DFT (PBEsol) run on cubic CoSi (P2₁3), N atoms randomly occupying interstitial sites, concentration of 6.2 per 100 lattice sites, magnetic moments initialized parallel finished: typical distance from N to the nearest N = 3.19 Å, typical distance from N to the nearest Co = 1.83 Å, typical distance from N to the nearest Si = 1.72 Å, typical distance from Co to the nearest Co = 2.65 Å, typical distance from Co to the nearest Si = 2.28 Å, typical distance from Si to the nearest Si = 2.64 Å